{"formula": "hydroxyl-covered monoclinic HfO2(-111) with OH densities of 2.3 nm⁻² (terminal) and 2.3 nm⁻² (bridging)", "case": "Cl atom (in Cl2HHfO; bonded to Hf, and to Hf of the surface) of the adsorbed product of the step O-HfCl3* + H2O → O-HfCl2(OH)* + HCl (earlier: HfCl4 binds at O-H and loses Cl as HCl), at a coverage of 0.76/nm²", "xc": "r²SCAN+rVV10", "remark": "the product may have lower forms", "bond length Cl-Hf [Å]": 2.60, "bond length Cl-Hf (to the surface) [Å]": 2.76, "height above the adsorbate-free surface's top heavy atom [Å]": 0.9}
{"formula": "(101) face of alpha-cristobalite SiO2 carrying 4.9 hydroxyls per square nanometre as single silanols", "case": "Cl atom (in Cl2H3HfN2; bonded to Hf; one of 2 alike) of the adsorbed product of the step O-HfCl3* + N2H4 → O-HfCl2(NHNH2)* + HCl (earlier: HfCl4 binds at O-H and loses Cl as HCl), at a coverage of 0.61/nm²", "xc": "r²SCAN+rVV10", "remark": "the product may have lower forms", "bond length Cl-Hf [Å]": 2.35, "height above the adsorbate-free surface's top heavy atom [Å]": 2.8}